Simulation summary

When Cr3Si in Pm-3n (-3.6% biaxial strain in the (110) plane) is calculated with PET-OMat-S (machine-learned potential) (remark: without LO-TO splitting), the ω_max(Γ) is 488 cm⁻¹. When AlInO2 in I4mm (+2% uniaxial strain along [110]) is calculated with r2SCAN (remark: without LO-TO splitting), the ω_max(Γ) is 625 cm⁻¹. When 1T-Sc2CCl2 in No. 164 is calculated with rVV10 (remark: without LO-TO splitting), the ω_max(Γ) is 578 cm⁻¹. We ran PBEsol on CsAgOsO4 in I-4 (on the lattice of CsNaOsO4) (remark: without LO-TO splitting) and found that its ω_max(Γ) is 853 cm⁻¹. When Zn3PbSe2Te2 in No. 160 is calculated with r2SCAN (remark: without LO-TO splitting), the ω_max(Γ) is 200 cm⁻¹. When B2Al4P5As in P3m1 (+1.5% biaxial strain in the (0001) plane) is calculated with CHGNet 0.3.0 (machine-learned potential) (remark: without LO-TO splitting), the ω_max(Γ) is 679 cm⁻¹. We ran r2SCAN on HgLi2GeS2Se2 in No. 5 (remark: without LO-TO splitting) and found that its ω_max(Γ) is 386 cm⁻¹. When Ba4SbTe2Cl in No. 139 is calculated with PBEsol (remark: without LO-TO splitting), the ω_max(Γ) is 113 cm⁻¹. We ran PBEsol on InLiSSe in No. 24 (uniaxial strain ε = -1.5% along [100]) (remark: without LO-TO splitting) and found that its ω_max(Γ) is 370 cm⁻¹. When Cu3Au-type Cu3Pt (uniaxial strain ε = +2% along [110]) is calculated with PBEsol (remark: without LO-TO splitting), the ω_max(Γ) is 240 cm⁻¹. We ran rVV10 on 2H-VTe2 in P63/mmc (remark: without LO-TO splitting) and found that its ω_max(Γ) is 272 cm⁻¹. When MgTiZnGa in Pmmm is calculated with HSEsol (remark: without LO-TO splitting), the ω_max(Γ) is 334 cm⁻¹.